Simulation summary

Crystal & Case & Method & Remark & Defect-induced C 1s core-level binding-energy shift without final-state effects, for an individual atom 0.0 Å from the defect centre [eV] & Initial-state ΔBE(Si 2p) due to the defect (avg. of 2 atoms, lower ΔBE of 2 site types 1.8 Å from defect center) [eV] & Initial-state Si 2p core-electron binding energy shift (ΔCEBE) induced by the defect on one atom lying 1.8 Å from its centre, the higher in value of 2 classes at that radius [eV] & Initial-state ΔBE(C 1s) due to the defect (avg. of 2 atoms, lower ΔBE of 2 site types 3.0 Å from defect center) [eV] & Mean initial-state C 1s core-level shift (CLS) in binding energy due to the defect for 3 atoms at 3.0 Å from its centre (higher in value of 2 inequivalent sets there) [eV] & Defect-induced Si 2p core-level binding-energy shift without final-state effects, for an individual atom 3.0 Å from the defect centre [eV] \\
\hline
SiO$_2$ on the polar planes of SiC (4H polytype, model 4) & C dangling bond (backed by three Si) (charge -1; 0.9 Å into the 4H-SiC from the interface at the C face (000-1) of 4H-SiC; nearest its centre are C at 0.0 Å, Si at 1.8 Å and Si at 1.8 Å) in a stack & PBEsol on HSE06 geometries & atoms' shifts narrowly missed their lab check; one small model of the interface & -1.69 & -0.87 & -0.80 & -0.61 & -0.55 & -0.46 \\